First-principles data

Within r²SCAN, a Ga atom (bonded to 4 O; 3.98 Å from the defect) at an O vacancy (charge 0; the missing O was bonded to 3 In and 1 Ga; nearest metals Ga at 1.8 Å, In at 2.0 Å, In at 2.3 Å, In at 2.6 Å and Ga at 3.6 Å) in amorphous InGaZnO4 (a-InGaZnO4) (remark: not checked against measurements; a learned potential made the glass; it may ionize in a larger cell; with the core hole its sign may differ) is found to have a ΔEB(Ga 1s, initial state) with respect to the pristine-film Ga average of 0.21 eV and an initial-state Ga 1s core-level shift (CLS) from the same atom's binding energy in the pristine structure of 0.05 eV.
Within transition-state theory on optB88-vdW//r2SCAN+rVV10, H2 adsorbed on a full inhibitor layer of (diethylamino)trimethylsilane (bound by SiMe3(NEt2) + H* → SiC3H9* + C4H11N; 0.7 per nm²) on methylated a-SiO2 (SiOCH model) with 2.8 Si-CH3 and 1.4 OH per nm² (1.45 nm² cell, gas at 10 Pa) (remark: r2SCAN+rVV10 missed its lab check on layers' densities and losses; one patch of a glass that a learned potential made; the slab may have a lower form) is found to have a log10 of the fractional coverage of physisorbed or chemisorbed intact molecules in equilibrium with the gas at 250 °C, not counting reactions of -7.3.